When tetragonal Pb$_{2}$TiSnO$_{6}$ [P4/mmm, no. 123] is calculated with LDA, the atomic volume is 12.5 Å³/atom.